{"compound": "an extra Au atom in amorphous Ir45Ta55", "system": "relaxed from the largest voids, mean over sites", "method": "DFT (r2SCAN)", "remark": "a learned potential made the glass", "net atomic charge of Au from Bader analysis, saddle point of the easiest hop [e]": -0.98, "Au Bader volume in the transition state for the lowest-barrier migration hop [Å3]": 19.6, "on-site magnetic moment of gold at the saddle point of the lowest-activation-energy hop [μB]": 0, "d_NN(Au) at the saddle point of the lowest-barrier hop [Å]": 2.55}
{"compound": "cubic Rh", "space_group": "Fm-3m", "system": "(111) cleavage with Au replacing Rh atoms at the fracture plane, Γ_Au = 4.0 nm⁻² (1 per 4 primitive 2D cells), cell charge q = 0, cut between atomic planes spaced by 2.19 Å, post-cleavage state with Au on the geometry-optimized surface", "method": "DFT (r2SCAN)", "remark": "r2SCAN probably overstates the clean faces' magnetism", "net Bader charge of gold [e]": -0.26, "minimum Au-Rh distance [Å]": 2.702, "vertical position of Au with respect to the outermost host atom (positive outward) [Å]": 0.28}